Simulation summary

With RPBE//rev-vdW-DF2, we obtain for adsorbed SiHCl3 on the Si-terminated (111) surface of CoSi2 at a preadsorbed Si coverage of 16.1 atoms nm⁻² (1.12 nm² cell) (remark: the same calculation in rev-vdW-DF2 missed its lab check on clean surfaces) an E_ads (negative if bound) of 0.21 eV and a coverage-induced change in adsorption energy from the clean surface (positive if weaker) of -0.01 eV. With rev-vdW-DF2, we obtain for the reaction Rh(acac)(cod)* → Rh(cyclo[CCH2CH2CHCHCH2CH2CH])(acac)* + H* on Rh(211) precovered with 7.9 O per nm² (1.78 nm² cell, acac: acetylacetonate, cod: 1,5-cyclooctadiene) (remark: this method missed its lab check on clean surfaces' barriers; the surface itself rearranges; the clean surface was searched harder than the layer; it binds differently on the clean surface) a coverage-induced shift of the transition-state energy from its clean-surface value, both relative to the gas phase of 2.62 eV.